Relaxed structures from a DFT study of Ge on In's site at the perfect screw dislocation in InP (F-43m)

They can include metastable forms and reference structures, such as a clean host or a free molecule. Learned potentials proposed many of the starting structures, and made any amorphous part.

The defect in the dipole's cell (GeIn287P288, charge +1), relaxed in r2SCAN:
576
Lattice="22.1075 -20.4519 2.0873 21.4886 20.4519 -2.0897 0 0 16.707" pbc="T T T"
In 31.307 10.641 -1.026
P 14.403 9.715 -0.794
P 28.873 9.849 -0.804
In 14.389 7.159 -0.7
P 26.48 6.436 -0.606
P 21.64 9.809 -0.593
In 16.801 10.591 -0.624
In 24.051 10.683 -0.614
P 16.806 13.145 -0.601
In 26.466 14.115 -0.637
P 19.249 6.371 -0.537
In 21.65 7.251 -0.522
P 24.054 13.238 -0.536
In 19.205 14.025 -0.501
In 19.277 3.816 -0.379
P 19.193 16.574 -0.345
In 21.589 17.467 -0.322
In 42.377 0.415 0.024
P 21.501 20.009 -0.025
In 6.025 0.5 0.107
In 31.258 0.556 0.185
P 26.749 -3.794 0.413
In 14.698 -3.08 0.411
P 5.918 3.038 0.416
In 29.162 -2.918 0.51
In 37.413 3.745 0.45
P 35.011 2.825 0.633
P 12.345 -4.051 0.737
In 8.326 3.85 0.679
In 12.283 -6.569 0.818
P 8.33 6.416 0.784
P 31.633 -7.217 0.859
In 32.548 7.228 0.921
P 10.753 9.776 1.02
P 32.536 9.791 1.029
In 10.746 7.21 1.132
P 9.834 -7.252 1.183
In 34.028 -6.371 1.237
P 33.994 -3.779 1.337
In 30.119 3.967 1.327
P 30.105 6.501 1.253
In 13.172 10.586 1.251
In 27.685 10.703 1.325
P 13.228 2.886 1.379
P 15.614 6.332 1.422
P 27.695 13.266 1.414
P 11.148 -0.616 1.518
In 18.019 7.196 1.532
In 25.276 7.285 1.491
P 18.023 9.755 1.471
P 25.266 9.844 1.464
In 20.426 10.633 1.524
In 15.578 14.002 1.471
P 4.947 -3.781 1.644
In 36.432 -3.031 1.639
In 7.347 -2.873 1.562
P 27.733 3.026 1.631
In 15.624 3.771 1.584
P 22.866 6.416 1.575
P 20.424 13.187 1.578
In 22.827 14.072 1.569
P 20.493 2.965 1.738
In 22.889 3.856 1.731
P 22.796 16.621 1.746
P 36.257 -0.487 1.976
In 13.457 0.377 2.001
In 27.701 0.462 1.977
P 18.199 -0.47 2.111
P 25.326 -0.402 2.064
In 20.59 0.418 2.061
In 38.697 0.378 2.086
In 2.389 0.461 2.082
P 7.239 -0.354 2.172
P 20.81 -17.49 2.403
In 23.21 -16.599 2.411
P 23.099 -3.834 2.39
In 18.281 -3.02 2.385
In 25.497 -2.942 2.447
P 15.882 -3.898 2.526
P 38.653 2.916 2.502
In 4.721 3.88 2.522
P 23.185 -14.045 2.563
In 18.329 -13.263 2.605
In 25.593 -13.174 2.643
In 20.735 -9.826 2.613
P 20.726 -7.267 2.558
In 23.132 -6.389 2.567
P 15.918 -14.142 2.711
P 18.326 -10.703 2.667
P 25.596 -10.613 2.67
P 28.005 -7.177 2.722
In 15.892 -6.454 2.665
P 30.463 -3.755 2.708
In 11.039 -3.021 2.697
In 28.005 -9.737 2.812
P 9.553 3.126 2.84
In 33.785 3.768 2.832
In 13.477 -9.862 2.886
P 13.486 -7.307 2.922
In 30.426 -6.329 2.906
P 33.78 6.338 2.951
In 9.487 0.591 3.087
In 31.282 0.587 3.137
In 31.318 10.669 3.159
P 35.286 -7.31 3.302
In 8.628 -6.33 3.316
P 11.984 6.345 3.272
P 31.348 3.122 3.385
In 11.988 3.773 3.393
In 28.898 7.297 3.388
P 14.386 9.758 3.388
P 28.887 9.856 3.4
P 8.664 -3.757 3.514
In 32.836 -3.019 3.528
In 14.391 7.194 3.475
In 16.794 10.608 3.535
In 26.464 14.106 3.53
P 19.241 6.353 3.634
P 26.485 6.447 3.578
P 21.639 9.801 3.637
In 24.049 10.674 3.568
P 16.792 13.164 3.573
P 24.054 13.229 3.632
P 37.683 -3.897 3.699
P 16.851 2.915 3.719
In 26.513 3.888 3.705
In 21.642 7.242 3.658
In 19.195 14.037 3.661
In 40.08 -3.016 3.84
In 3.709 -2.942 3.778
P 24.107 3.026 3.84
In 19.257 3.793 3.798
P 19.172 16.587 3.838
In 21.572 17.478 3.856
P 40.003 -0.471 4.112
P 29.033 -0.354 4.051
In 16.892 0.376 4.136
In 24.179 0.472 4.146
P 14.454 -0.491 4.247
P 3.539 -0.411 4.162
P 21.807 -0.44 4.161
In 35.26 0.381 4.224
In 42.393 0.422 4.162
In 5.911 0.461 4.248
P 21.466 20.02 4.164
P 24.429 -17.448 4.481
In 19.573 -16.652 4.514
P 19.497 -3.874 4.482
In 21.894 -2.988 4.46
In 19.518 -6.429 4.644
P 26.739 -3.779 4.581
In 14.633 -3.037 4.587
P 5.947 3.022 4.595
In 37.432 3.77 4.648
P 19.554 -14.094 4.677
P 26.805 -14.017 4.739
In 21.962 -13.212 4.657
P 21.957 -10.653 4.703
In 24.368 -9.778 4.744
P 17.115 -7.305 4.738
P 24.36 -7.218 4.674
In 29.138 -2.876 4.659
P 32.95 -0.614 4.704
In 14.711 -13.288 4.836
In 17.117 -9.862 4.77
In 26.768 -6.34 4.775
P 35.03 2.888 4.847
In 29.213 -13.167 4.926
P 14.71 -10.733 4.927
P 29.216 -10.611 4.921
P 12.192 -3.78 4.888
In 8.329 3.968 4.903
P 31.637 -7.249 5.04
In 12.23 -6.374 4.989
P 8.322 6.501 4.976
In 32.544 7.21 5.087
In 31.637 -9.807 5.158
P 10.77 9.793 5.206
P 32.542 9.776 5.197
In 10.759 7.231 5.309
P 9.829 -7.216 5.366
In 34.081 -6.566 5.404
P 30.124 6.416 5.437
P 34.147 -4.048 5.488
In 30.124 3.849 5.545
In 13.193 10.595 5.48
In 27.659 10.706 5.51
P 13.213 2.826 5.59
P 15.606 6.311 5.59
P 18.019 9.746 5.633
P 27.674 13.259 5.595
In 7.371 -2.918 5.713
In 18.011 7.183 5.696
In 25.272 7.278 5.676
P 25.234 9.838 5.666
In 20.403 10.65 5.719
P 20.432 13.196 5.739
In 15.574 13.995 5.659
In 22.839 14.081 5.729
P 4.957 -3.795 5.812
In 36.497 -3.076 5.813
P 27.713 3.04 5.807
In 15.611 3.743 5.768
P 22.851 6.445 5.775
P 20.496 2.968 5.909
In 22.888 3.875 5.913
P 22.81 16.63 5.909
In 9.465 0.557 6.039
In 27.82 0.5 6.116
P 18.194 -0.479 6.208
P 36.569 -0.538 6.18
P 25.417 -0.391 6.24
In 20.576 0.416 6.198
P 7.126 -0.412 6.299
In 38.905 0.387 6.276
In 2.373 0.46 6.294
In 13.354 0.341 6.433
In 18.266 -3.025 6.543
P 20.807 -17.488 6.574
In 23.206 -16.603 6.582
P 23.115 -3.826 6.577
In 25.516 -2.932 6.632
P 23.185 -14.048 6.737
P 20.733 -7.26 6.742
In 23.141 -6.383 6.748
P 15.87 -3.911 6.657
P 38.691 2.915 6.68
In 4.717 3.88 6.672
In 18.337 -13.251 6.785
In 25.592 -13.173 6.821
P 25.586 -10.617 6.846
In 20.741 -9.819 6.794
In 15.888 -6.466 6.824
P 30.41 -3.794 6.848
P 15.929 -14.123 6.903
P 18.331 -10.693 6.851
P 27.988 -7.201 6.891
In 13.478 -9.869 7.02
In 27.998 -9.76 6.985
P 13.475 -7.31 7.017
P 32.948 -0.613 6.966
P 9.549 2.992 6.97
In 33.741 3.778 7.034
In 30.402 -6.353 7.069
In 11.043 -3.128 7.129
P 33.767 6.346 7.133
In 31.321 10.642 7.328
In 32.837 -3.128 7.447
P 11.981 6.346 7.446
In 8.607 -6.351 7.508
In 11.947 3.779 7.545
In 28.898 7.294 7.53
P 35.276 -7.303 7.563
P 11.15 -0.612 7.611
P 31.341 2.99 7.61
P 14.445 9.724 7.578
P 28.892 9.846 7.555
P 8.612 -3.793 7.73
P 26.493 6.428 7.748
In 14.403 7.168 7.652
In 16.851 10.61 7.715
In 26.473 14.116 7.715
P 19.247 6.369 7.805
In 24.043 10.697 7.779
P 16.798 13.153 7.754
P 24.052 13.243 7.806
In 19.206 13.979 7.836
P 37.673 -3.909 7.925
In 3.726 -2.93 7.943
P 16.884 2.934 7.901
In 26.512 3.869 7.906
In 21.635 7.252 7.873
P 21.564 9.859 7.927
In 40.075 -3.047 8.05
P 24.105 3.008 8.007
In 19.28 3.809 7.973
P 19.203 16.532 8.029
In 21.589 17.454 8.028
In 35.151 0.344 8.143
P 3.626 -0.395 8.337
P 21.77 -0.435 8.325
P 28.919 -0.412 8.277
In 17.099 0.403 8.309
In 24.164 0.455 8.284
P 21.5 19.996 8.33
P 14.769 -0.533 8.399
P 40 -0.501 8.381
In 42.378 0.414 8.381
In 6.027 0.502 8.459
In 31.259 0.554 8.537
In 21.877 -2.984 8.63
P 24.421 -17.445 8.658
In 19.595 -16.636 8.696
P 19.475 -3.866 8.653
In 21.97 -13.21 8.833
In 19.506 -6.424 8.82
P 26.749 -3.797 8.764
In 14.699 -3.076 8.766
P 5.922 3.04 8.769
In 37.414 3.742 8.804
P 19.564 -14.085 8.854
P 26.809 -14.015 8.916
P 21.961 -10.654 8.881
In 17.105 -9.854 8.948
In 24.369 -9.781 8.924
P 17.098 -7.294 8.916
P 24.361 -7.224 8.854
In 29.162 -2.92 8.861
In 14.697 -13.265 9.016
In 26.769 -6.352 8.952
P 35.011 2.825 8.987
In 8.33 3.853 9.033
In 29.21 -13.142 9.136
P 14.686 -10.7 9.104
P 29.22 -10.587 9.108
P 12.346 -4.047 9.091
P 8.335 6.42 9.137
P 31.631 -7.215 9.214
In 12.286 -6.565 9.172
In 31.646 -9.783 9.335
In 32.555 7.227 9.274
P 10.763 9.78 9.372
P 32.547 9.79 9.382
P 9.837 -7.251 9.536
In 10.752 7.214 9.485
In 34.024 -6.366 9.59
P 30.115 6.496 9.606
In 13.183 10.591 9.604
P 33.989 -3.775 9.691
P 13.245 2.906 9.733
In 30.126 3.963 9.679
In 27.705 10.705 9.676
P 15.65 6.372 9.777
In 25.295 7.273 9.843
P 18.188 9.819 9.835
P 25.286 9.833 9.816
P 27.698 13.265 9.767
In 15.569 14.01 9.824
In 7.344 -2.874 9.917
P 11.155 -0.607 9.873
In 15.643 3.797 9.938
P 22.884 6.403 9.93
In 18.072 7.209 9.888
Ge 20.432 10.634 9.88
P 20.42 13.015 9.924
In 22.834 14.022 9.921
P 4.942 -3.782 9.997
In 36.427 -3.03 9.99
P 27.742 3.019 9.984
P 20.495 2.964 10.092
In 22.896 3.838 10.086
P 22.771 16.576 10.099
P 36.255 -0.487 10.331
In 27.704 0.455 10.331
P 25.331 -0.412 10.417
In 13.465 0.391 10.354
In 20.592 0.415 10.414
In 38.695 0.378 10.445
In 2.387 0.453 10.435
P 18.2 -0.468 10.465
P 7.238 -0.354 10.525
P 23.099 -3.836 10.744
In 18.282 -3.019 10.739
P 20.81 -17.492 10.759
In 23.21 -16.6 10.766
In 25.499 -2.95 10.8
P 23.184 -14.046 10.918
P 20.726 -7.268 10.912
In 23.132 -6.391 10.921
P 15.883 -3.896 10.879
P 38.652 2.916 10.859
In 4.72 3.877 10.875
In 18.329 -13.264 10.959
In 25.591 -13.174 10.998
P 18.326 -10.704 11.021
P 25.592 -10.613 11.025
In 20.735 -9.827 10.967
In 15.894 -6.452 11.018
P 15.919 -14.144 11.065
P 28.003 -7.176 11.076
P 30.46 -3.753 11.062
In 11.042 -3.015 11.051
In 13.485 -9.861 11.238
In 28 -9.736 11.168
P 9.558 3.128 11.193
In 33.786 3.768 11.186
P 13.488 -7.306 11.275
In 30.423 -6.327 11.26
P 33.782 6.338 11.306
In 9.486 0.591 11.441
In 31.281 0.588 11.49
In 31.329 10.669 11.51
P 11.995 6.351 11.623
P 35.282 -7.306 11.656
In 8.633 -6.329 11.669
P 31.35 3.122 11.741
In 11.993 3.777 11.747
In 28.908 7.293 11.739
P 14.429 9.764 11.722
P 28.902 9.852 11.747
In 14.403 7.199 11.832
P 21.566 9.851 11.827
P 8.665 -3.756 11.867
In 32.831 -3.016 11.882
P 26.497 6.438 11.929
In 16.839 10.623 11.906
In 24.044 10.687 11.88
P 16.783 13.17 11.925
In 26.472 14.104 11.886
P 19.239 6.352 12
In 21.627 7.243 11.973
P 24.054 13.231 11.996
In 19.194 13.988 12.031
P 37.678 -3.893 12.052
In 3.691 -2.969 12.132
P 16.852 2.92 12.074
In 26.521 3.88 12.057
In 40.079 -3.028 12.194
P 24.118 3.01 12.188
In 19.26 3.786 12.154
P 19.179 16.548 12.174
In 21.569 17.464 12.213
P 29.034 -0.354 12.407
P 40.002 -0.481 12.467
P 3.528 -0.433 12.515
P 21.807 -0.442 12.515
In 16.893 0.378 12.489
In 42.392 0.416 12.516
In 24.183 0.46 12.498
P 21.462 20.008 12.515
P 14.455 -0.488 12.6
In 5.902 0.448 12.601
In 35.256 0.383 12.577
P 24.428 -17.455 12.835
P 19.497 -3.875 12.835
In 21.895 -2.99 12.814
In 19.572 -16.653 12.869
P 26.738 -3.78 12.937
In 14.634 -3.035 12.94
P 5.943 3.012 12.947
P 19.553 -14.096 13.032
In 21.961 -13.213 13.012
P 24.359 -7.219 13.029
In 19.519 -6.43 12.998
In 29.137 -2.876 13.015
In 37.429 3.774 13.001
P 26.805 -14.02 13.092
P 21.956 -10.654 13.058
In 17.118 -9.862 13.124
In 24.366 -9.779 13.099
P 17.115 -7.305 13.091
In 26.767 -6.34 13.13
P 32.947 -0.613 13.059
In 14.712 -13.287 13.19
P 12.193 -3.779 13.24
P 35.029 2.89 13.201
In 29.213 -13.168 13.279
P 14.712 -10.732 13.282
P 29.215 -10.612 13.272
In 12.232 -6.373 13.341
In 8.326 3.962 13.254
P 8.321 6.497 13.326
P 31.635 -7.248 13.393
In 32.544 7.211 13.442
In 31.636 -9.806 13.506
P 10.773 9.792 13.546
P 32.541 9.776 13.553
P 9.831 -7.216 13.719
In 10.759 7.228 13.659
In 34.078 -6.562 13.759
P 34.143 -4.045 13.84
P 30.124 6.418 13.794
In 13.197 10.594 13.81
In 27.656 10.702 13.842
P 13.212 2.824 13.944
In 30.124 3.85 13.9
P 15.606 6.309 13.948
P 27.674 13.255 13.95
In 25.271 7.275 14.016
P 18.015 9.745 14.001
P 25.23 9.835 13.973
In 20.4 10.646 14.028
In 15.575 13.996 14.029
In 7.368 -2.922 14.065
In 15.61 3.741 14.126
P 22.851 6.441 14.081
In 18.01 7.181 14.07
P 20.431 13.192 14.106
In 22.839 14.078 14.103
P 4.952 -3.8 14.167
In 36.491 -3.073 14.167
P 27.714 3.041 14.164
In 22.887 3.871 14.244
P 20.495 2.967 14.265
P 22.809 16.628 14.267
In 9.459 0.551 14.392
P 36.567 -0.535 14.533
In 27.82 0.501 14.472
P 18.194 -0.48 14.56
P 25.418 -0.39 14.597
In 20.576 0.415 14.552
In 38.901 0.395 14.624
In 2.369 0.451 14.647
P 7.12 -0.418 14.652
In 13.352 0.339 14.788
P 20.806 -17.494 14.928
In 23.206 -16.607 14.935
P 23.115 -3.825 14.932
In 18.266 -3.027 14.896
P 15.87 -3.912 15.01
In 25.515 -2.931 14.988
P 38.689 2.921 15.031
In 4.715 3.875 15.024
P 23.185 -14.051 15.091
In 18.337 -13.25 15.139
In 20.741 -9.818 15.148
P 20.733 -7.26 15.096
In 23.141 -6.383 15.102
In 25.592 -13.176 15.174
P 18.331 -10.692 15.206
P 25.587 -10.619 15.199
P 27.988 -7.202 15.246
In 15.888 -6.467 15.177
P 30.409 -3.794 15.203
P 15.928 -14.119 15.257
In 27.999 -9.761 15.338
P 32.946 -0.612 15.322
P 9.541 2.985 15.323
In 13.477 -9.869 15.375
P 13.475 -7.311 15.371
In 30.401 -6.353 15.423
In 33.739 3.78 15.39
In 11.042 -3.131 15.482
P 33.764 6.347 15.489
In 32.837 -3.128 15.804
P 11.969 6.337 15.797
P 35.278 -7.303 15.911
In 8.606 -6.354 15.862
In 11.938 3.77 15.897
In 28.887 7.297 15.883
P 11.147 -0.615 15.963
P 31.339 2.993 15.966
P 8.611 -3.796 16.081
P 37.672 -3.907 16.273
In 3.725 -2.932 16.301
P 16.883 2.928 16.255
In 26.504 3.878 16.259
In 40.073 -3.041 16.381
P 24.095 3.02 16.355
In 35.15 0.344 16.497
P 28.918 -0.41 16.634
In 24.16 0.465 16.636
P 39.999 -0.496 16.721
P 3.623 -0.396 16.691
P 21.77 -0.433 16.679
In 17.098 0.398 16.662
P 14.767 -0.538 16.752
P 24.418 -17.452 17.011
In 19.594 -16.635 17.048
P 19.475 -3.866 17.007
In 21.876 -2.982 16.984
P 19.565 -14.084 17.207
In 21.971 -13.209 17.186
P 21.962 -10.653 17.234
P 24.362 -7.223 17.208
In 19.506 -6.423 17.173
P 26.809 -14.019 17.268
In 17.103 -9.854 17.303
In 24.371 -9.78 17.278
P 17.097 -7.294 17.27
In 26.769 -6.35 17.307
In 14.695 -13.264 17.371
In 29.21 -13.145 17.487
P 14.684 -10.699 17.46
P 29.224 -10.59 17.459
In 31.652 -9.785 17.683
